- Hf3IrAu2Al3 (P-62m), (10-10) surface, 17.3 Å film: HSE06 calculated bandgap 0.00 eV
- SnSi₃Ge₄C₈ (Fmm2): evGW@r2SCAN calculated bandgap 2.33 eV
- BiSb₃Te₆, thin film exposing the (010) face, about 8 Å thick, orientation given in the ordered crystal's axes, with sulfur in place of the outermost tellurium: r²SCAN calculated bandgap 0.72 eV
- tungsten titanium vanadium carbide (WTi₂VC₄) (C2/m): HSEsol calculated bandgap 0.00 eV